Computed values

crystal, case, functional, remark, result
rock salt Al0.67Sc0.33N with Ti on 4.17% of the cation sites and C on 4.17% of the anion sites, "stress-free, one quasi-random Al30Sc16Ti2C2N46 cell", r2SCAN+rVV10, -, effective coordination number of Al 5.8; mean bond length of Al 2.075 Å; effective coordination number of Sc 5.9; mean bond length of Sc 2.167 Å; effective coordination number of Ti 5.5; mean bond length of Ti 2.076 Å
"strontium- and titanium-codoped wurtzite AlN, with 12.5% and 12.5% of cation sites occupied, respectively", "stress-free, one quasi-random Al36Sr6Ti6N48 cell", r2SCAN+rVV10, -, effective coordination number of Al 3.9; mean bond length of Al 1.904 Å; effective coordination number of Ti 3.9; mean bond length of Ti 1.937 Å; effective coordination number of Sr 4.2; mean bond length of Sr 2.388 Å
"B:AlN (layered hexagonal, held planar, 16.7 cat.% B, full dopant columns along [0001])", "stress-free, Al40B8N48 cell", r2SCAN+rVV10, -, effective coordination number of Al 4.1; mean bond length of Al 1.909 Å; effective coordination number of B 2.9; mean bond length of B 1.580 Å; effective coordination number of N 3.4; mean bond length of N 1.811 Å
"monoclinic (P21/c) Hf0.5Zr0.5O2 with La on 3.12% of the cation sites, Al on 3.12% of the cation sites and compensating vacancies on 1.56% of the O sites", "stress-free, one quasi-random Hf15Zr15LaAlO63 cell", r2SCAN+rVV10, -, effective coordination number of Al 5.5; mean bond length of Al 1.963 Å; effective coordination number of O 3.4; mean bond length of O 2.128 Å
rutile TiO2 with 1 Al for Ti and 1 interstitial Li in 16 formula units, "lowest arrangement found, stress-free, space group Cm", r2SCAN+rVV10, not checked against measurements; the rutile cell can't hold a distortion that may lower it, effective coordination number of Al 6; largest displacement of Al from its ideal site 0.01 Å; largest displacement of O from its ideal site 0.14 Å; mean bond length of Li 1.939 Å; shortest bond of Li 1.814 Å; effective coordination number of Li 5
"AlN, layered hexagonal, buckling suppressed by constraint, cation-site dopants Ca (25%) and Zr (25%)", "stress-free, one quasi-random Al24Ca12Zr12N48 cell", r2SCAN+rVV10, -, effective coordination number of Al 4.1; mean bond length of Al 1.977 Å; effective coordination number of Ca 4.7; mean bond length of Ca 2.310 Å; effective coordination number of Zr 4.5; mean bond length of Zr 2.121 Å
wurtzite AlN with Li on 8.33% of the cation sites and V on 8.33% of the cation sites, "stress-free, one quasi-random Al40Li4V4N48 cell", r2SCAN+rVV10, only r2SCAN+rVV10 found the lowest electronic state, effective coordination number of Al 3.8; mean bond length of Al 1.880 Å; effective coordination number of Li 3.8; mean bond length of Li 2.027 Å; effective coordination number of V 3.8; mean bond length of V 1.832 Å
"lanthanum-doped bulk AlN in the graphite-like hexagonal phase (sheets held planar, 16.7% doping on a cation basis, dopants filling neighboring sheets one by one)", "stress-free, Al40La8N48 cell", r2SCAN+rVV10, -, effective coordination number of Al 4.2; mean bond length of Al 1.969 Å; effective coordination number of La 4.0; mean bond length of La 2.249 Å; effective coordination number of N 3.8; mean bond length of N 1.972 Å